crystal	symmetry	case	method	remark	result	experiment
gas-phase dissociation CrO2HEt → CrO2Et + H	-	-	r²SCAN-D4//ωB97X-D3(BJ)	not checked against measurements; the double hybrid and the other functionals disagree	BDE(0 K) 2.33 eV	-
bare NiAl(110)	-	surface Al atom (bonded to 6 Ni and 4 Al, and to O of the adsorbate; level with the adsorbate-free surface's top heavy atom) beside intact adsorbed hexafluoroacetylacetone (enol), coverage 1.08 per nm²	PBEsol ΔSCF on r²SCAN+rVV10 geometries	its lab check passed, but had no case like this	XPS chemical shift of Al 2p3/2 from the substrate component 0.39 eV	-
antipolar orthorhombic (Pbca) ZrO2 doped with 6.25 cat.% Gd, charge-compensated by oxygen vacancies on 1.56% of the O sites	-	coherent with the (001) plane of the polar phase at -3% biaxial strain, in its own most stable orientation, one SQS supercell (Zr30Gd2O63)	r²SCAN+rVV10	-	average Bader charge per Gd atom 2.19 e; average Bader charge per Zr atom 2.68 e; average Bader charge per O atom -1.35 e	-
Nb5Cu4Si4	I4/m, #87	-	r²SCAN	-	lattice parameter a 10.175 Å; c 3.592 Å	a = 10.191, c = 3.6 Å (tetragonal, X-ray diffraction)
gaseous NbF5(AsH3)⁺	-	doublet, in loosely held pieces, cation of: (arsine)pentafluoroniobium	ωB97X-D3(BJ)	-	Nb Hirshfeld charge 1.21 e; minimum Hirshfeld atomic charge q(F) -0.25 e; most positive stockholder (Hirshfeld) charge of any F atom -0.18 e; Hirshfeld spin population on the Nb atom 0.01; lowest spin population on an individual fluorine atom from Hirshfeld analysis 0.00; maximum Hirshfeld atomic spin population for F 0.08	-
Os on Mo's site in free-standing monolayer 2H-MoTe2	-	-	r²SCAN+rVV10	such values missed their lab check	charge-state transition level (2+/+) referenced to the VBM -0.25 eV; charge-state transition level (2+/+) under the CBM 1.42 eV; ε(+2/+1) vs. vacuum -5.33 eV; charge-state transition level (+/0) referenced to the VBM 0.40 eV; charge-state transition level (+/0) under the CBM 0.78 eV; ε(+1/0) vs. vacuum -4.68 eV	-
amorphous SiO2 with a surface OH concentration of 4.1 × 10¹⁴ cm⁻²	-	etch step (*O)SiF3 + CH2F2(g) → *OCH2F + SiF4(g) (CH2F2 breaking the last Si-O back bond; once the site has reacted with 2 HF), Si center with bond distances of 1.56, 1.57 and 1.57 Å to F and 1.60 Å to O before reaction, 1.60 Å bond cleaved, 1.45 nm² simulation cell	r²SCAN+rVV10	one patch of a glass that a learned potential made; one site of one small amorphous model; the surface is metastable, as it has a lower form	ΔZPE‡ (relative to the adsorbed state) -0.06 eV; zero-point vibrational energy (ZPVE) contribution to the transition state energy relative to isolated reactants -0.03 eV; ΔE_ZPE of adsorption into the pre-reaction state 0.03 eV; zero-point energy correction to the reaction energy from separated reactants to separated products 0.01 eV	-
amorphous InGaZnO4 cooled from the melt at 3 K/ps	-	Zn atom (neighbours O at 1.94, 1.99 and 2.01 Å; H at 1.69 Å; nearest metal Zn at 2.88 Å; 1.69 Å from the defect) at interstitial H (charge -1; as H on metal; nearest metals Zn at 1.7 Å, Zn at 1.9 Å, In at 2.2 Å, Ga at 2.7 Å and Ga at 3.1 Å)	HSE06 on r²SCAN geometries	such values missed their lab check; a learned potential made the glass; usually not the lowest form at this charge; includes a lasting rearrangement of the glass	⁶⁷Zn quadrupole coupling constant (C_Q) -21.1 MHz; quadrupole asymmetry parameter η 0.62	-